rhombohedral calcium zirconium borate [R-3, rhombohedral]; r²SCAN with independent particles and HSE06's gap, at 589 nm; birefringence at 589 nm (if below the direct band gap) 0.072; n at 589 nm (for ħω < direct Eg) 1.79
ZnAlAsTe [R3m]; r²SCAN+rVV10; r2SCAN phonon thermal conductivity in the a direction at 300 K from Boltzmann transport theory 25.59 W/mK; phonon thermal conductivity along b at 300 K from r²SCAN Boltzmann transport calculations 25.59 W/mK; phonon thermal conductivity along the c axis at 300 K from r2SCAN Boltzmann transport calculations 19.67 W/mK; Λ at κ_cum/κL = 0.5 (r2SCAN phonon BTE, 300 K) 122.3 nm; Tr(κL)/3 of the isotopically pure material at 300 K (BTE, r2SCAN functional) 24.54 W/mK; Γ_4ph/Γ_total of heat-carrying phonons at 300 K (r2SCAN, BTE) 13.9 %